Computed values

Formula & Space group & System & Method & Remark & Result \\
\hline
β-Si$_3$N$_4$ & - & ($\mathrm{Hf_{Si}}$ + $\mathrm{Hf_{Si}}$) complex & HSE & some electrons of Hf_Si–Hf_Si(-3) may be the host's own & net spin moment (charge -3) 1 μB \\
ScAl3N4 & Cm & Si on Al's site, site 2a at 0.49 0 0.49 & DD-RSH-CAM & further charges may be stable & transition level above valence band (+1/0) 5.14 eV; transition level below conduction band (+1/0) 0.50 eV \\
(100)-oriented YBi(AsO$_4$)$_2$ surface & I$\bar{4}$m2, tetragonal & terminated by 2 O over YBiAs$_2$O$_4$ & r²SCAN & - & tensile surface stress averaged over directions 1.0 N/m \\
hexagonal BaTiO$_3$ & - & point defect $\mathrm{V_{Ti}}$, site 4f at 1/3 2/3 0.65 & r2SCAN with HSE06 band edges & The perfect crystal gains by a distortion that a defect or a carrier set off in another calculation, so it is probably unstable at 0 K, and these numbers are for the undistorted form & unpaired electrons (charge +2) 0.00; unpaired electrons (charge +1) 1; unpaired electrons (charge 0) 0.00; unpaired electrons (charge -4) 0.00 \\
Sr3SbBO3 & P63/mmc & La on Sr's site, site 2b at 0 0 0.25, in the growth that favours it most & r2SCAN with HSE06 band edges & further charges may be stable & formation energy with Fermi level in mid gap 0.27 eV \\
HgZnS2 & Pmc21 & (110) surface, ending in HgZnS2 over HgZnS2 & r²SCAN & - & surface energy 0.3 J/m2 \\
(20$\bar{1}$)-oriented Sr$_4$Ti$_5$Si$_4$O$_{22}$ surface & C2/m, monoclinic & terminated by a half-occupied layer of O over TiO$_2$, from the bulk band edges & HSE & - & electron affinity 5.0 eV \\
(100)-oriented C15 ZrW$_2$ surface & - & terminated by Zr over 2 W & r²SCAN & - & work function 3.6 eV \\
(010)-oriented BaSrZnAs$_2$ surface & Cmc2$_1$, orthorhombic & terminated by Ba over As, from the bulk band edges & HSE & - & electron affinity 1.5 eV \\
beta-SrHfS$_3$ & - & point defect $\mathrm{Co_{Hf}}$, in the growth that favours it most & r2SCAN with HSE06 band edges & - & formation energy with Fermi level at valence band top (charge +3) -0.40 eV; formation energy with Fermi level at valence band top (charge +2) 0.05 eV; formation energy with Fermi level at valence band top (charge +1) 1.74 eV; formation energy with Fermi level at valence band top (charge 0) 2.63 eV; formation energy with Fermi level at valence band top (charge -1) 3.17 eV; formation energy with Fermi level at valence band top (charge -2) 3.89 eV \\
Cu$_2$HfIn & Fm$\bar{3}$m, cubic & $\mathrm{Cu_{i}}$ migration, path: the easiest that leads in all three directions & r2SCAN on a learned potential's paths & - & migration barrier in all three directions 0.17 eV \\
AgInTeSe & I-42d & random alloy & r2SCAN+rVV10 & - & mean nearest neighbour distances (Ag–Te) 2.77 Å; mean nearest neighbour distances (Ag–Se) 2.65 Å; mean nearest neighbour distances (In–Te) 2.79 Å; mean nearest neighbour distances (In–Se) 2.62 Å \\